Simulation summary

| formula | symmetry | system | method | remark | result |
|---|---|---|---|---|---|
| monoclinic HfO2 | P21/c | C on O's site next to interstitial H, on the O site with 3 Hf neighbours at a mean 2.08 Å, net spin 0 μB at charge +3 and 1 μB at charge +2, in a metastable form at charge +2 | HISS | it has rearranged away from the named sites; one charge is never the lowest (negative U); this method missed its lab check | triple donor level (2+/3+) above Ev 5.28 eV; triple donor level (2+/3+) below Ec 1.30 eV |
| 3C-silicon carbide | F-43m, No. 216 | Zr incorporated on the C sublattice | r²SCAN with HSE06 band edges | less sure for a partly filled d or f shell | double donor level (1+/2+) above Ev 1.44 eV; double donor level (1+/2+) below Ec 0.79 eV; donor level (0/1+) above Ev 1.70 eV; donor level (0/1+) below Ec 0.53 eV |